Crystal & Space group & Functional & Shear modulus [GPa] & Tensile modulus [GPa] \\
\hline
LaScSi & I4/mmm & DFT (r2SCAN) & 43.1 & 106 \\